{"compound": "methylated amorphous SiO2 (a model of SiOCH), with 2.8 Si-CH3 and 1.4 OH per nm², carrying the product of O-H* + RuCpEt(CO)2 → O-RuEt(CO)2* + CpH", "system": "H2 adsorbed, 1.45 nm² cell, gas at 10 Pa", "method": "transition-state theory on HSE06-D3(BJ)//r2SCAN+rVV10", "remark": "not checked against measurements; one patch of a glass that a learned potential made; the adsorbed molecule has a nearly broken bond; the slab may have a lower form", "log10(equilibrium coverage) of the molecularly adsorbed species at 250 °C, as a fraction of sites and with reactions neglected": -10.1}